Calculated properties

r²SCAN predicts that an O atom (bonded to 2 In, 1 Ga and 1 Zn; to 3 In and 1 Zn without the defect; 3.80 Å from the defect) at an O vacancy holding one H (charge -1; as H on metal; the missing O was bonded to 3 In and 1 Zn; nearest metals Zn at 1.5 Å, Zn at 1.7 Å, Zn at 1.8 Å, Zn at 2.4 Å and Zn at 3.2 Å) in InGaZnO4 (amorphous) (remark: not checked against measurements; a learned potential made the glass; metals trap two of the electrons, and in HSE06 such forms are almost never as stable as charge +1; includes a lasting rearrangement of the glass; without the cell's charged background, about 0.2 eV higher per unit of positive charge; with the core hole its sign may differ) has an initial-state O 1s core-level binding energy shift relative to the O average in the defect-free film of -0.38 eV and an initial-state contribution to the O 1s binding energy shift, referenced to the same atom with no defect present of -0.25 eV.